DFT results

tetragonal K2MgSnS4 (I-42m)
functional: GGA-PBEsol
calculated smallest direct gap: 2.457 eV

Y3Sc2In2N7 (I4/mmm)
functional: r²SCAN
mean electron mass: 0.27 electron masses

tetragonal MgMoCu2 (P4/mmm)
functional: BLYP
energy of formation: 0.07 eV per atom

tetragonal W2RuNi (P4/mmm)
functional: AM05
density of states within about 0.2 eV of the Fermi level: 0.567 states/eV per atom
mean Fermi velocity: 4.999 10⁵ m/s